DFT results

| Crystal | Symmetry | Theory | Remark | Maximum on-site magnetic moment [μB] | net magnetization [T] | Absolute value of the spin polarization at EF [%] | Energy change from FM to the most stable non-FM ordering [meV per magnetic atom] |
|---|---|---|---|---|---|---|---|
| Mn2Fe3Ge3 | P63/mmc | r2SCAN | the magnetic order is undecided | 3.46 | 1.47 | 43 | 0.0 |